First-principles data

| crystal | space group | system | functional | remark | result |
|---|---|---|---|---|---|
| monoclinic GeSi4Sn3 | P2, no. 3 | - | revTPSS | - | volume 25.6 Å³/atom |
| tetragonal HfN3TiV | I4mm, no. 107 | biaxially strained by +2.4% in the (001) plane | DFT-PBE | - | density of states within about 0.2 eV of the Fermi level 0.587 states/eV per atom |
| trigonal AlGa5N6 | P3m1, no. 156 | - | GFN1-xTB (tight binding) | - | volume 12.9 Å³/atom |
| Nd11Ni4In9 | Cmmm | - | DFT-PBE | - | formation energy -0.49 eV/atom |
| tetragonal AlHf | P4/mmm, no. 123 | in the TiAl lattice | PBEsol+SOC | - | density of states within about 0.2 eV of the Fermi level 0.698 states/eV per atom; mean Fermi velocity 5.466 10⁵ m/s |
| open-framework silicon (Si24) | - | biaxially strained by -0.75% in the (001) plane | PET-OMat-S (machine-learned potential) | - | energy relative to the unstrained cell 1.426 meV/atom; mean in-plane stress, positive in tension -1.391 GPa |
| wurtzite mercury telluride | - | Cmc21 symmetry before relaxation | r²SCAN+rVV10 | - | energy relative to the wurtzite structure 0.00 meV/atom |
| rhombohedral Ga5In2P7 | R3m, no. 160 | - | PET-OMAD-S+D3(BJ) (machine-learned potential) | - | shear modulus (Hill average) 38.29 GPa; Young's modulus (Hill average) 98.82 GPa; elastic constant C11 135.9 GPa; elastic constant C12 51.68 GPa; elastic constant C13 44.45 GPa; elastic constant C33 155.6 GPa |
| SnSbBr | P3m1 | - | optB88-vdW | doubtful | density of states within about 0.2 eV of the Fermi level 0.368 states/eV per atom |
| orthorhombic Pb3S4Sn | Cmmm, no. 65 | pressure: 4 GPa | DFT-PBEsol | - | lattice constant a 8.131 Å; lattice constant b 11.49 Å; lattice constant c 4.063 Å; density 7.596 g/cm³; mean distance to the nearest neighbour 2.855 Å; shortest distance from S to its first shell of neighbours 2.835 Å |
| tetragonal CrNW | P4/nmm, no. 129 | - | DFT-PBE | - | formation energy -0.14 eV/atom |
| cubic AsAu6O8P | P23, no. 195 | - | DFT-r2SCAN | - | volume 14.4 Å³/atom |
| Fe5Co2 | Fmmm | - | EAM (force field) | - | shear modulus (Hill average) 72.99 GPa; Young's modulus (Hill average) 192.8 GPa; Poisson's ratio (Hill average) 0.321; longitudinal speed of sound in a polycrystal 5.818 km/s; transverse speed of sound in a polycrystal 2.987 km/s; elastic Debye temperature 441.1 K |
| orthorhombic Ag2CdTl | Pmm2, no. 25 | - | DFT-PBE | - | volume 21.4 Å³/atom |
| hexagonal GeSn | P6_3mc, no. 186 | - | DFT-r2SCAN | - | volume 28.8 Å³/atom |
| tetragonal Co2GdGeSn | I4mm, no. 107 | - | PET-OMat-S (machine-learned potential) | - | elastic constant C44 60.11 GPa |